First-principles data

[DFT (PBE)] Yb₂Be₂Al₂O₇ [R3̄m, rhombohedral]: mass per unit volume = 4.60 g/cm^3, E_hull (compound itself excluded from the hull) = 166 meV atom⁻¹, cohesive energy of the solid = 5.76 eV per atom, N(E_F) = 0.31 per eV per atom
[r2SCAN+U] Mn₂GeRuO₆ [R3̄, rhombohedral] (remark: the magnetic order is undecided): magnetic moment per atom = 0.00 Bohr magnetons per atom
[HSE06 hybrid DFT] CsAu₂Sb [P4/nmm, tetragonal]: theoretical bandgap energy = 0.85 eV
[r2SCAN meta-GGA] MnPtSi [Pnma, orthorhombic]: volume = 14.5 Å3/atom
[DFT (PBE)] LiScS2 [R-3m]: mass per unit volume = 2.68 g/cm^3, E_hull (compound itself excluded from the hull) = -71 meV atom⁻¹, cohesive energy of the solid = 4.75 eV per atom
[r2SCAN+U+rVV10] FeMoO4Br [P4/nmm]: magnetic moment per atom = 0.00 Bohr magnetons per atom
[r2SCAN meta-GGA] AgTaWO₆ [R3, rhombohedral]: mass per unit volume = 8.14 g/cm^3, E_hull (compound itself excluded from the hull) = 26 meV atom⁻¹, cohesive energy of the solid = 6.23 eV per atom
[r2SCAN meta-GGA] GdZnCl5 [P4/n]: formation enthalpy = -2.05 eV per atom